Computed values

Sc6N3SO2 (space group #12) by DFT-r2SCAN -> mean distance from O to its 6 nearest neighbours 2.343 Å, mean distance from S to its 6 nearest neighbours 2.466 Å
Al3PAs2 (space group #156) by DFT-r2SCAN -> volume 22 Å³ per atom